Simulation summary

Calculations on the initial uptake of MoF6 with no inhibitor on bare Mo(110) versus amorphous InGaZnO4 with 6.9 OH per nm² (precursor at 10 Pa) with transition-state theory on r²SCAN+rVV10 (no better than guessing on published processes) (remark: this method missed its lab check on sticking probabilities; first steps on ideal surfaces, not a film's selectivity; one patch of a glass that a learned potential made; the slab has a lower form; this approach missed its lab check on selectivity; uptake on Mo(110) may be too high) yield a log10 of the ratio of the uptake rate on Mo(110) to that on InGaZnO4 at 250 °C of 0.0, a log10 of the ratio of the uptake rate on Mo(110) to that on InGaZnO4 at 400 °C of 0.0 and a log10 of the ratio of the uptake rate on Mo(110) to that on InGaZnO4 at 550 °C of 0.0.